According to PET-OMAD-S (machine-learned potential), Ti₄W₅ in P3̄m1 (+2% biaxial strain in the (10-10) plane, other dimensions held) has an energy relative to the unstrained cell of 15.01 meV/atom and a mean in-plane stress, positive in tension of 7.414 GPa. According to vdW-DF2, Ir₂RhTe₈ in P1̄ has a density of states within about 0.4 eV of the Fermi level of 0.407 states/eV per atom.